Q: What does r²SCAN give for Mn₃NiIr₁₂ (P4/mmm)?
A: The elastic constant C11 is 454 GPa, the elastic constant C12 is 218 GPa, the elastic constant C13 is 208 GPa, the elastic constant C33 is 455 GPa, the elastic constant C44 is 209 GPa and the elastic constant C66 is 216 GPa.

Q: What does r²SCAN give for Y₇Ni₅In₆Ge₃ (P6̄)?
A: The elastic constant C11 is 149 GPa, the elastic constant C12 is 52.5 GPa, the elastic constant C13 is 67.9 GPa, the elastic constant C33 is 119 GPa and the elastic constant C44 is 62.5 GPa.

Q: What does r²SCAN give for Li₂NbO₃ (Immm)?
A: The elastic constant C11 is 278 GPa, the elastic constant C12 is 57.5 GPa, the elastic constant C13 is 70.9 GPa, the elastic constant C22 is 504 GPa, the elastic constant C23 is 113 GPa and the elastic constant C33 is 182 GPa.

Q: What does r²SCAN give for Nd₂MgTiO₆ (P2₁/c)?
A: The elastic constant C11 is 303 GPa, the elastic constant C12 is 119 GPa, the elastic constant C13 is 117 GPa, the elastic constant C22 is 239 GPa, the elastic constant C23 is 106 GPa and the elastic constant C33 is 285 GPa.